Within PBEsol, a neutral N vacancy (next to 6 Sc) in AlSc3N4 in R-3m, no. 166 (32-atom host supercell, chemical potentials taken from the elemental phases) is found to have an energy of formation of 3.84 eV.

A neutral F interstitial defect in Ga3Sb2As in Imm2, no. 44 (30-atom host supercell, chemical potentials taken from the elemental phases) was studied in PBE (remark: doubtful: it includes the strain energy of another functional's geometry), where its energy of formation equals -1.92 eV.

Within r²SCAN, a neutral Sb vacancy (next to 1 Al and 3 Ga) in Al2GaSb3 in P3m1, no. 156 (24-atom host supercell, chemical potentials taken from the elemental phases) (remark: doubtful: it includes the strain energy of another functional's geometry) is found to have an energy of formation of 3.38 eV.

A neutral native Ga interstitial in AlGa5P6 in Pm, no. 6 (24-atom host supercell, chemical potentials taken from the elemental phases) was studied in PBEsol, where its energy of formation equals 3.44 eV.

Neutral antisite Al on the In sublattice (site 1 of 2) in AlGa2In2As5 in R3m, no. 160 (40-atom host supercell, chemical potentials taken from the elemental phases) was studied in PET-OMat-S (machine-learned potential), where its energy of formation equals -0.60 eV.

Within PBE+D3(BJ), neutral antisite S on the Se sublattice in 1T-PtSSe (27-atom host supercell, chemical potentials taken from the elemental phases) is found to have an energy of formation of -0.13 eV.

Within PBE, a neutral Lu vacancy in LuYSe2F2 in R-3m, no. 166 (24-atom host supercell, chemical potentials taken from the elemental phases) (remark: doubtful) is found to have an energy of formation of 7.67 eV.

A neutral H interstitial in TiSnSe4 in P-3m1 (24-atom cell, from the pure elements) was studied in PBE+D3(BJ), where its energy of formation equals 0.42 eV.

A neutral native Pt interstitial in orthorhombic platinum silicide (supercell of 32 atoms, under silicon-rich conditions) was studied in PET-OMAD-S (machine-learned potential), where its energy of formation equals 3.42 eV.

Within PET-OMat-S (machine-learned potential), a neutral Al vacancy (site 3 of 4) in In2Al4NP5 in P1 (24-atom cell, from the pure elements) is found to have an energy of formation of 2.73 eV.

A neutral Y vacancy in thortveitite-type yttrium pyrosilicate (33-atom host supercell, chemical potentials taken from the elemental phases) was studied in PW91 (remark: doubtful: it includes the strain energy of another functional's geometry), where its energy of formation equals 14.70 eV.

A neutral Fe vacancy in CoFeB2 in Pmn21, no. 31 (32-atom host supercell, chemical potentials taken from the elemental phases) was studied in PET-OMat-S (machine-learned potential), where its energy of formation equals 1.60 eV.

Within PET-OMat-S (machine-learned potential), neutral antisite Ge on the Sn sublattice (next to 4 Ge) in Sn2Ge5Si in R3m, no. 160 (32-atom host supercell, chemical potentials taken from the elemental phases) is found to have an energy of formation of -0.13 eV.

Within PBE, a neutral Ti interstitial in tetragonal PbTiO3 in P4mm (30-atom cell, from the pure elements) is found to have an energy of formation of 0.82 eV.

A neutral Se vacancy (next to 4 Cd) in Cd5MgS3Se3 in Pm, no. 6 (24-atom host supercell, chemical potentials taken from the elemental phases) was studied in PET-OMat-S (machine-learned potential), where its energy of formation equals 2.64 eV.

A neutral N interstitial defect in Al4Sr in I4/mmm, no. 139 (supercell of 25 atoms, under strontium-rich conditions) was studied in PBEsol, where its energy of formation equals -1.12 eV.

Within SevenNet-l3i5 (machine-learned potential), neutral antisite Cd on the Mg sublattice in ZnCd2MgO4 in P3m1, no. 156 (32-atom host supercell, chemical potentials taken from the elemental phases) is found to have an energy of formation of 3.12 eV.

A neutral Ti vacancy in PdTiSi2 in Pmc21, no. 26 (32-atom host supercell, chemical potentials taken from the elemental phases) was studied in r²SCAN, where its energy of formation equals 1.63 eV.

Within PBEsol, a neutral O vacancy (site 5 of 6) in Zr3HfO8 in Amm2, no. 38 (24-atom host supercell, chemical potentials taken from the elemental phases) is found to have an energy of formation of 6.21 eV.

Within SevenNet-0 (machine-learned potential), a neutral Ga vacancy (site 2 of 4) in AlGa2As2Sb in P1, no. 1 (24-atom host supercell, chemical potentials taken from the elemental phases) is found to have an energy of formation of 1.57 eV.

A neutral O interstitial defect in NbTiGe4 in F222, no. 22 (36-atom host supercell, chemical potentials taken from the elemental phases) was studied in r²SCAN, where its energy of formation equals -0.27 eV.

A neutral Zr vacancy (site 2 of 4) in Zr4HfC2N3 in Cm, no. 8 (30-atom host supercell, chemical potentials taken from the elemental phases) was studied in PBE (remark: doubtful), where its energy of formation equals 3.51 eV.

A neutral Li interstitial defect in cubic perovskite strontium stannate (40-atom host supercell, chemical potentials taken from the elemental phases) was studied in PBE+D3(BJ), where its energy of formation equals 0.22 eV.

A neutral H vacancy in LiBaH3 in Pm-3m (40-atom cell, from the pure elements) was studied in PBEsol, where its energy of formation equals 1.28 eV.

Within r²SCAN, a neutral native B interstitial in AlB2-type niobium diboride (supercell of 24 atoms, under niobium-rich conditions) is found to have an energy of formation of 7.29 eV.

Within r²SCAN, a neutral Cl vacancy in Na3Cl2Br in I4/mmm, no. 139 (30-atom host supercell, chemical potentials taken from the elemental phases) is found to have an energy of formation of 4.94 eV.

Neutral antisite Si on the Sn sublattice in SnSi5C6 in P3m1, no. 156 (48-atom host supercell, chemical potentials taken from the elemental phases) was studied in PBE+D3(BJ), where its energy of formation equals -3.79 eV.

A neutral O vacancy (site 3 of 6) in Nb2TaK3O9 in P4mm, no. 99 (30-atom host supercell, chemical potentials taken from the elemental phases) was studied in PBE, where its energy of formation equals 5.59 eV.

Within r²SCAN, a neutral O vacancy (next to 1 Mg, 1 Si and 2 Zn) in ZnMgSiO4 in Imma, no. 74 (28-atom host supercell, chemical potentials taken from the elemental phases) is found to have an energy of formation of 5.63 eV.

Within r2SCAN+D4, a neutral Sb vacancy in LaBa2SbO6 in R-3, no. 148 (40-atom host supercell, chemical potentials taken from the elemental phases) is found to have an energy of formation of 14.09 eV.

A neutral Cu vacancy (16-fold site) in Cu5Lu in I-4m2, no. 119 (-2% biaxial (001) strain, 24-atom supercell, Cu-rich conditions) was studied in PBEsol, where its energy of formation equals 1.39 eV.

A neutral H interstitial in TiNbAl6 in C2/m (24-atom cell, from the pure elements) was studied in PBE (remark: doubtful: it includes the strain energy of another functional's geometry), where its energy of formation equals 0.26 eV.